Computed values

[r2SCAN+U] triclinic Lu₁₆Cu₁₅MoO₄₈ [P-1]: theoretical VBM–CBM gap = 0.00 eV
[HSE06 hybrid DFT] rhombohedral Al₃₁NbO₄₈ [R3]: theoretical VBM–CBM gap = 2.19 eV
[r2SCAN+rVV10] orthorhombic CNSF₅ [Pnma]: theoretical VBM–CBM gap = 6.41 eV
[HSE06 hybrid DFT] trigonal Ba₇MnRu₁₆O₄₈ [P31m]: theoretical VBM–CBM gap = 1.84 eV